Calculated properties

Calculations on MgZnGa2Al2O8 (Imm2) with DFT (PBEsol) (remark: doubtful) yield a hole conductivity effective mass (directional harmonic mean) of 1.972 mₑ.
Calculations on intermetallic MnCuGa (P6_3/mmc) with DFT (PBEsol) yield a lattice constant a of 4.086 Å and a lattice parameter c of 5.255 Å.
With DFT (PBEsol), we obtain for intermetallic Ta3WMo2 (P4/mmm) (remark: without LO-TO splitting) an ω_max(Γ) of 232 cm^-1.
Calculations on intermetallic Hf2CuGa (Fm-3m) with DFT (r2SCAN) yield a lattice constant a of 6.517 Å.